DFT results

optB88-vdW//rev-vdW-DF2 run on conversion of the ring species cyclo[CH(SiI)CHCHCHCH]* to cyclo[CH(Si)CHCHCHCH]* with release of I* onto Co/Si-terminated CoSi(100) (remark: not checked against measurements) finished: energy of reaction with all species adsorbed separately = 0.26 eV
r2SCAN run on amorphous gallium zinc oxide with an atomic Ga:Zn ratio of 1:5, O atom (bonded to 1 Ga and 2 Zn; 3.29 Å from the defect) at an O vacancy holding two H (charge +2; as one H on metal and a hydroxyl; the missing O was bonded to 4 Zn; nearest metals Zn at 2.1 Å, Zn at 2.2 Å, Zn at 2.3 Å, Zn at 2.8 Å and Zn at 3.7 Å) (remark: such values missed their lab check; a learned potential made the glass) finished: ¹⁷O C_Q = 5.85 MHz, quadrupolar asymmetry = 0.40
rev-vdW-DF2 run on Ir(CO) adsorbed on the Ir(211) surface finished: nearest-neighbor distance from adsorbate Ir to surface Ir = 2.60 Å, Ir-C bond length of the adsorbed species = 1.86 Å, C-O bond length of the adsorbed species = 1.16 Å
HISS run on substitutional nitrogen impurity (N_O) in amorphous In-Ga-Zn-O of composition In:Ga:Zn = 1:4:1, at an O site originally bonded to Ga at 1.81 Å, Ga at 1.87 Å, Zn at 1.94 Å, Fermi level at the conduction band minimum, against ½N2 and ½O2 (remark: a learned potential made the glass; not checked against measurements, and a related check on crystals missed; a single hole may be bound too weakly; one site in one model) finished: E_form, charge state 0 = 4.78 eV